Calculated properties

Formula & Space group & System & Method & Remark & Result \\
\hline
one Cl guest atom on free-standing monolayer h-BN containing a four-atom pore (one N site and its three neighbours) whose 6 rim atoms each bear one H & - & - & transition-state theory on HSE06-D3(BJ) on r2SCAN+rVV10 geometries & not checked against measurements; the atom probably desorbs more easily than it passes; rough, by a factor of ten or more; no tunnelling & decadic logarithm of the rate coefficient in s⁻¹ for surmounting the through-sheet barrier from the landing site at 25 °C -11.6; decadic logarithm of the rate coefficient in s⁻¹ for surmounting the through-sheet barrier from the landing site at 400 °C 1.3 \\
indium zinc oxide (amorphous, 5 In per 1 Zn) & - & O atom (bonded to 3 In and 1 Zn; 3.80 Å from the defect) at an O vacancy (charge +2; the missing O was bonded to 1 In and 2 Zn; nearest metals Zn at 2.0 Å, Zn at 2.1 Å, In at 2.3 Å, Zn at 3.2 Å and In at 3.6 Å) & LAK on r2SCAN geometries & such values missed their lab check; a learned potential made the glass & electric quadrupole coupling constant C_Q of the O-17 nucleus -1.54 MHz \\
the reaction Ru(PhEt)(chd)* → Ru(chd)* + PhEt* on Ru(10-15) precovered with 1.2 PhEt per nm² & - & 1.69 nm² cell, PhEt: ethylbenzene, chd: 1,3-cyclohexadiene & harmonic transition-state theory on optB88-vdW//rev-vdW-DF2 & the same calculation in rev-vdW-DF2 missed its lab check on clean surfaces' barriers; the saddle has no imaginary mode on a rigid slab; may be too fast, as any rise to the separated fragments isn't counted & log10(s$_r$) at 300 °C, with s$_r$ the reactive sticking coefficient without blocking by the layer 0.0 \\
Cr at the coincidence interface of Cu(111) with Si-terminated 3C-SiC(111) & - & one solute atom per 0.72 nm², matched at 13:9 surface cells, rotated by 13.9°, SiC strained by -1.4% and -1.4% & r2SCAN & not checked against measurements; an idealized interface, with no sites tried inside the SiC; the conductor would break within itself first; includes a transfer of charge that parted faces wouldn't have & surface segregation energy, substitutional solute in bulk Cu to the SiC fracture surface, negative if bound -0.60 eV \\
(0001)-oriented β-Si$_3$N$_4$ with surface concentrations of 6.0 × 10¹⁴ OH/cm² and 6.0 × 10¹⁴ NH/cm² & - & surface O atom (bonded to Si, and to Si of the adsorbate; accepting an H bond from N; level with the adsorbate-free surface's top heavy atom) beside intact adsorbed Si2Cl6, θ = 0.67 nm⁻² & r2SCAN+rVV10 & the surface is metastable, as it has a lower form; partly dissociated, with a bond stretched by over 18%; a bond of the surface opens & interatomic distance between bonded O and Si atoms 1.64 Å; d(O–Si_ads) 1.65 Å; d(H···A) of the H-bond accepted from N 1.93 Å \\
a regular Si-Si bond with added F near the interface of SiO2 on Si0.75Ge0.25(001) strained to Si & - & 1.6 Å into the Si0.75Ge0.25 from interface 1 & r2SCAN & one site in one model; not checked against measurements & E$_b$,F (positive if bound) w.r.t. interstitial F 8.4 Å into Si$_{0.75}$Ge$_{0.25}$ at E$_F$ = E$_V$(Si$_{0.75}$Ge$_{0.25}$) 1.14 eV; E$_b$ (positive = bound) vs. F_i at 8.4 Å depth in Si$_{0.75}$Ge$_{0.25}$, E$_F$ = (E$_V$ + E$_C$)/2 of Si$_{0.75}$Ge$_{0.25}$ 1.14 eV \\
MgO & Fm-3m, No. 225 & B$_{\mathrm{Mg}}$-B$_{\mathrm{Mg}}$ complex, charge +2, Ci symmetry, local vibrational mode: the 5th highest of 8, mostly of atoms other than the defect's B and B & r2SCAN & its lab check passed, but had no case like this & harmonic frequency shift Δω of the defect with a ¹⁰B–¹⁰B pair relative to ¹¹B–¹¹B 2.6 cm-1 \\
c(4×4)β reconstruction of clean AlAs(001) & - & reaction Si2H6(g) → SiH3* + SiH3* (dissociative adsorption) at the two atoms of one dimer (bare As and bare As), site on the central dimer of its block, 1.28 nm² cell & rev-vdW-DF2//r2SCAN+rVV10 & r2SCAN+rVV10 missed its lab check on barriers & energy barrier relative to the adsorbed reactants 1.69 eV; E$_{TS}$ relative to the separated reactants 1.34 eV; maximum cumulative rise in energy from any state to a later one on the reaction profile, net of any dips 1.69 eV \\
adsorbed Al(Me-amd)Cl$_2$ on RuAl(110) with Al/Ru termination & - & Me-amd: N,N'-dimethylacetamidinate & r2SCAN+rVV10//rev-vdW-DF2 & the same calculation in rev-vdW-DF2 missed its lab check on binding energies; the slab's lower magnetic state isn't used & harmonic Gibbs free energy of adsorption at 10 Pa and 200 °C -0.93 eV; harmonic Gibbs free energy of adsorption at 10 Pa and 300 °C -0.61 eV; harmonic Gibbs free energy of adsorption at 10 Pa and 400 °C -0.29 eV \\
L10 TiAl(101) / 2.9 O atoms per nm² / L10 TiAl(101) junction & - & bottom-to-top order, close-packed directions parallel, both leads aligned & PBEsol & the same calculation in r2SCAN missed its lab check; an idealized interface & W$_{sep}$ at the weakest cut 3.28 J m⁻² \\
clean amorphous InGaZnO$_4$ surface & - & one impact of a neutral 5 eV H atom, normal incidence, aimed 0.1 Å from the highest In atom, on a line passing 1.69 Å from O at the top and 0.10 Å from In 1.2 Å below the top, slab at 0 K & r2SCAN molecular dynamics & not checked against measurements; one trajectory, not a mean; a learned potential made the glass & exit energy of the reflected H 4.70 eV; kinetic energy of reflected hydrogen normalised to its impact energy (E/E$_0$) 93.9 %; off-normal exit angle of the reflected H projectile 10 deg; angle between the incident and final velocities of the scattered H 170 deg \\
amorphous In-Ga oxide (In:Ga = 1:2) & - & Ga atom (bonded to 6 O; 3.11 Å from the defect) at an O vacancy with one H 3.6 Å away (charge -1; as H on metal; the missing O was bonded to 1 In and 2 Ga; the metals nearest to the vacant site are In at 1.5 Å, Ga at 1.7 Å, In at 2.5 Å, Ga at 3.0 Å and Ga at 3.3 Å) & r2SCAN & not checked against measurements; a learned potential made the glass; metals trap two of the electrons, and in HSE06 such forms are almost never as stable as charge +1; without the cell's charged background, about 0.2 eV higher per unit of positive charge; with the core hole its sign may differ & Ga 1s binding energy shift in the initial-state approximation, relative to the Ga mean in the pristine film -0.33 eV; Ga 1s binding energy shift in the initial-state approximation, relative to the same atom without the defect -0.16 eV \\
GaAlSb2 & P-4m2 & As on Ga's site, an ordered alloy, with the pure elements as reservoirs & rev-vdW-DF2 with HSE06 band edges & not checked against measurements & formation energy with the Fermi level at midgap 1.44 eV; ground-state defect charge for E$_F$ − E$_V$ = E$_g$/2 0.00 e \\
migration of magnesium in the plane of the coincidence interface between Ir(111) and the Ti-terminated (111) face of TiN & - & periodic interface cell with 16:13 surface cells, 13.9° between the lattices, TiN strain 0.8% × 0.8% & RPBE & the same calculation in r2SCAN missed its lab check; an idealized interface; metastable, as the host can rebuild around the defect & E$_{segr}$ vs the solute in its ground-state site in bulk Ir (<0 = bound) -0.14 eV \\
aqueous [TiO(C3H3O4)(H2O)3]⁺ & - & distorted octahedral, singlet, ligand bound by 2 carboxyl O, protonated at carboxyl O; ligand, in any protonation state: malonate & B3LYP-D4/C-PCM with no outer waters & - & distance from the most positive H to its bonded O atom 0.972 Å; zero-point energy 376.4 kJ/mol; number of atoms coordinated to Ti 6 \\
RuSi & Pm-3m, No. 221 & vanadium diffusing by the vacancy mechanism, substitutional on the Si site, paired with V_Si & optB86b-vdW on r2SCAN geometries & not checked against measurements; activation energies built on it missed their lab check & maximum saddle-point energy of the dopant-moving jumps, with the lowest dopant–vacancy pair as zero 3.67 eV \\
clean Si(001)-2×1, with its top two layers of Ge & - & band of the As-H stretch of AsH2 bonded to Ge (2 modes per cell) at the reacting site after the step AsH3(g) → AsH2* + H* (at the two atoms of one dimer (bare Ge and bare Ge)), 2.4 nm² cell & rev-vdW-DF2 & not checked against measurements; the product may have lower forms & IR intensity per cell from the dynamic dipole normal to the surface 3.8 km/mol \\
W & Pm-3n & Os migration by the vacancy mechanism, on W's site, paired with a vacancy of W & r2SCAN & not checked against measurements & activation energy for migration in three dimensions 3.67 eV; maximum saddle-point energy of the dopant-moving jumps, with the lowest dopant–vacancy pair as zero 3.67 eV; solute–vacancy binding energy (positive = attractive) 0.24 eV \\
As-doped 2H-MoS$_2$ (P63/mmc) with 1.56% of S sites substituted (5.8×10²⁰ cm⁻³) & - & bulk layered material, ordered neutral dopants, lattice constants fixed at pristine r2SCAN+rVV10 values, SOC neglected & LAK on r2SCAN+rVV10 geometries & not checked against measurements & E$_V$ − E$_F$ (undoped host with the same number of holes in jellium) 0.323 eV \\
the reaction Rh(acac)(cod)* → Rh(cyclo[CCH2CH2CHCHCH2CH2CH])(acac)* + H* on Rh(211) precovered with 4.5 Si per nm² & - & 1.78 nm² cell, acac: acetylacetonate, cod: 1,5-cyclooctadiene & r2SCAN+rVV10//rev-vdW-DF2 & the same calculation in rev-vdW-DF2 missed its lab check on clean surfaces' barriers; the clean surface was searched harder than the layer; the slab's lower magnetic state isn't used; it binds differently on the clean surface & ΔE$_{TS}$ relative to the clean surface (gas-phase reference for both) 0.58 eV \\
wurtzite AlN & - & Be$_{\mathrm{Al}}$ center, charge 0, spin 1/2, about C3v symmetry, nucleus: Be with 3 N at 1.72 Å, part of the defect, 2.57 Å from the atom with the most spin & PBEsol on HSE06 geometries & - & ⁹Be Fermi contact parameter -0.89 MHz; ⁹Be anisotropic hyperfine parameter b (A∥ = a + 2b) -0.40 MHz; ⁹Be nuclear quadrupolar coupling constant C$_Q$ 1.87 MHz; spin density integrated over the atom's Voronoi cell 0.007 electrons \\
thermal ALD of NiAl on Al-terminated NiAl(100) from Ni(CH2CHCH2)Cp, then Al(CH3CH(CH2)CH3)3 & - & doses: 10 Pa for 2 s then 100 Pa for 10 s, with 5 s purges & a mean-field microkinetic model on optB88-vdW//rev-vdW-DF2 (worse than guessing on published processes) & this model missed its lab check; growth from the precursor alone may be false; the precursor already loosens a ligand as it lands; the model has no sink for the precursor's carbon, so any that stays limits growth; growth, with solid C favoured; the co-reactant alone keeps depositing its own metal; not yet steady & net Al growth per cycle at 300 °C 1.2 atoms/nm²; net Ni growth per cycle at 300 °C 1.1 atoms/nm² \\
corundum (Al$_2$O$_3$) & - & Si$_{\mathrm{Al}}$-Cl$_{\mathrm{O}}$ complex, charge +1, spin 1/2, about C1 symmetry, nucleus: Cl with 3 Al at 2.12 to 2.23 Å and 1 Si at 2.38 Å, part of the defect, 2.38 Å from the atom with the most spin & DD-PBE0 on HSE06 geometries & this charge is never the stable one; the isotropic part lacks core polarization & ³⁵Cl isotropic hyperfine coupling constant 74.2 MHz; ³⁵Cl dipolar hyperfine constant T (A∥ = a$_{iso}$ + 2T) 10.9 MHz \\
gaseous W(CO)4(NMe3) & - & name: tetracarbonyl(trimethylamine)tungsten & ωB97M-V//ωB97X-D3(BJ) & - & W 5d character of the orbital vacated on vertical ionization 57 %; O 2p character of the orbital vacated on vertical ionization 22 %; C 2p character of the orbital vacated on vertical ionization 15 %; rms radius of the hole orbital for vertical ionization 1.9 Å \\